DFT results

Q: What does r2SCAN + SOC give for Mo5As4 (I4/m) (r2SCAN structure)?
A: The mean Fermi velocity is 4.30 ×10⁵ m/s.

Task: estimate the PBEsol result for D019 ZrNi3 (r2SCAN-relaxed structure).
Answer: mean Fermi velocity 3.67 ×10⁵ m/s

Task: estimate the HSE06 result for YPdSn (Pnma) (at the r2SCAN equilibrium geometry, lattice constants ordered b < a < c).
Answer: mean Fermi velocity 6.53 ×10⁵ m/s

Task: estimate the PBEsol result for Ba2PdP3 (P21/c) (r2SCAN-optimized geometry with lattice parameters a < b < c) (remark: without dispersion, so weakly bound layers or chains may lie too far apart).
Answer: mean Fermi velocity 3.03 ×10⁵ m/s

Q: What does PBEsol give for Ca2Pt2Ge (C2/c) (r2SCAN structure, axes b < c < a)?
A: The mean Fermi velocity is 4.85 ×10⁵ m/s.

Task: estimate the HSE06 result for hcp calcium metal (r2SCAN-relaxed structure).
Answer: mean Fermi velocity 6.47 ×10⁵ m/s

Q: What does LAK give for IrTe2 (C2) (r2SCAN structure, axes b < a < c) (remark: without dispersion, so weakly bound layers or chains may lie too far apart)?
A: The mean Fermi velocity is 5.83 ×10⁵ m/s.

Q: What does r2SCAN give for Hf2Co (Fd-3m) (r2SCAN-relaxed structure)?
A: The mean Fermi velocity is 1.97 ×10⁵ m/s.

Q: What does r2SCAN + SOC give for YCuP2 (P4/nmm) (r2SCAN-relaxed structure)?
A: The mean Fermi velocity is 10.7 ×10⁵ m/s.

Q: What does HSE06 give for LaPt2Ge2 (P21/c) (r2SCAN-optimized geometry with lattice parameters b < c < a)?
A: The mean Fermi velocity is 6.04 ×10⁵ m/s.

Q: What does HSE06 give for Sc5Si3 (P63/mcm) (r2SCAN structure)?
A: The mean Fermi velocity is 2.69 ×10⁵ m/s.

Q: What does HSE06 give for titanium monoarsenide (TiAs) (P63/mmc) (r2SCAN-relaxed structure)?
A: The mean Fermi velocity is 4.07 ×10⁵ m/s.

Task: estimate the r2SCAN + SOC result for Na3Pt4Ge4 (I-43m) (r2SCAN-relaxed structure).
Answer: mean Fermi velocity 5.80 ×10⁵ m/s

Task: estimate the r2SCAN result for Li2CdPb (Fm-3m) (r2SCAN-relaxed structure).
Answer: mean Fermi velocity 11.3 ×10⁵ m/s

Q: What does r2SCAN give for B27-titanium monoboride (r2SCAN-optimized geometry with lattice parameters b < c < a)?
A: The mean Fermi velocity is 4.30 ×10⁵ m/s.

Q: What does PBEsol give for Au2HfAl (Fm-3m) (r2SCAN-relaxed structure) (remark: the lattice has imaginary phonons at 295 K in one or more functionals)?
A: The mean Fermi velocity is 8.96 ×10⁵ m/s.

Task: estimate the PBEsol result for alpha-tungsten monocarbide (r2SCAN-relaxed structure).
Answer: mean Fermi velocity 5.50 ×10⁵ m/s

Q: What does PBEsol give for LaPd2Ga (Pnma) (r2SCAN structure, axes c < b < a)?
A: The mean Fermi velocity is 3.63 ×10⁵ m/s.

Task: estimate the PBEsol result for Bi2Ge3Te6 (R3m) (r2SCAN-relaxed structure) (remark: without dispersion, so weakly bound layers or chains may lie too far apart; it has a gap, or nearly one, in some functional, so may be no metal).
Answer: mean Fermi velocity 3.49 ×10⁵ m/s

Task: estimate the LAK result for WCoB (Pnma) (at the r2SCAN equilibrium geometry, lattice constants ordered b < a < c).
Answer: mean Fermi velocity 3.01 ×10⁵ m/s

Task: estimate the PBEsol result for V3B4 (Immm) (r2SCAN-optimized geometry with lattice parameters a < b < c).
Answer: mean Fermi velocity 4.52 ×10⁵ m/s

Task: estimate the HSE06 result for CaZn11 (I41/amd) (r2SCAN structure).
Answer: mean Fermi velocity 9.44 ×10⁵ m/s

Q: What does HSE06 give for AgCd (Pm-3m) (r2SCAN structure) (remark: the lattice has imaginary phonons at 295 K in one or more functionals)?
A: The mean Fermi velocity is 17.4 ×10⁵ m/s.

Q: What does HSE06 give for hafnium tritelluride (HfTe3) (P21/m) (at the r2SCAN equilibrium geometry, lattice constants ordered b < a < c) (remark: without dispersion, so weakly bound layers or chains may lie too far apart)?
A: The mean Fermi velocity is 5.79 ×10⁵ m/s.

Q: What does LAK give for CaPd3O4 (Pm-3n) (r2SCAN-relaxed structure) (remark: it has a gap, or nearly one, in some functional, so may be no metal)?
A: The mean Fermi velocity is 2.03 ×10⁵ m/s.

Task: estimate the PBEsol result for LiPtAl2 (Fm-3m) (r2SCAN-relaxed structure).
Answer: mean Fermi velocity 10.7 ×10⁵ m/s

Task: estimate the r2SCAN + SOC result for NaCu4Sb2 (R-3m) (r2SCAN-relaxed structure).
Answer: mean Fermi velocity 8.18 ×10⁵ m/s

Q: What does HSE06 give for AlB2-type niobium diboride (P6/mmm) (r2SCAN-relaxed structure)?
A: The mean Fermi velocity is 10.3 ×10⁵ m/s.

Q: What does r2SCAN + SOC give for MgIn (P4/mmm) (r2SCAN-relaxed structure)?
A: The mean Fermi velocity is 15.0 ×10⁵ m/s.

Task: estimate the r2SCAN result for KGa (Pnma) (r2SCAN structure, axes b < c < a).
Answer: mean Fermi velocity 5.29 ×10⁵ m/s

Q: What does HSE06 give for YNb6Sn6 (P6/mmm) (r2SCAN-relaxed structure)?
A: The mean Fermi velocity is 5.75 ×10⁵ m/s.

Q: What does r2SCAN give for HfNi4P2 (P42/mnm) (r2SCAN-relaxed structure)?
A: The mean Fermi velocity is 2.87 ×10⁵ m/s.